Simulation summary

- tetragonal PtAu (space group P4/mmm): PBEsol (remark: doubtful: the cell and its end members may not have kept one structure) alloy formation energy referenced to the Fm-3m phases of platinum and gold 83.70 meV per atom